formula; system; functional; remark; quadrupole coupling eQVzz/h of ⁴³Ca [MHz]; net spin on the atom (in its Voronoi cell) [electrons]
monoclinic hafnia; pair made of a Li interstitial and substitutional Ca on the Hf site, charge 0, spin 1/2, about C1 symmetry, nucleus: Ca with 7 O at 2.21 to 2.41 Å and 1 Li at 2.34 Å, part of the defect, 2.36 Å from the atom with the most spin; DD-PBE0 on HSE06 geometries; this charge is never the stable one; -2.48; 0.009